Simulation summary

Crystal, Symmetry, Method, Reaction energy for release of solid Mn (RPA) [eV per Mn atom]
Be₂IrMn, Fm3̄m, the RPA on a reaction (on r2SCAN's orbitals), 0.15